{"formula": "c-BAs", "case": "point defect Mo_B, neutral charge state with 1 unpaired electron", "xc": "HSE06 hybrid DFT", "remark": "rough, as its electronic state depends on the k-points", "on-site IFC of Mo (softest axis) [eV/Å²]": 23.1, "intermediate principal value of the onsite force-constant tensor Φii of the molybdenum atom [eV/Å²]": 23.9, "Mo self-force constant along the stiffest principal axis [eV/Å²]": 24.0}